Simulation summary

At the r²SCAN ΔSCF on r²SCAN+rVV10 geometries level, a surface Ga atom (bonded to 3 O, and to N of the adsorbate; 1.8 Å below the adsorbate-free surface's top heavy atom) beside intact adsorbed SiMe3(NHSiMe3) on bare amorphous InGaZnO4 (coverage 0.86 per nm²) (remark: its lab check passed, but had no case like this; one small patch, and a learned potential made the glass; its calibration, in a metal, may not carry over; a bond of the surface opens) shows a core-level Ga 2p3/2 binding energy (from the vacuum level of the adsorbate-free surface, calibrated to one measured line) of 1123.09 eV.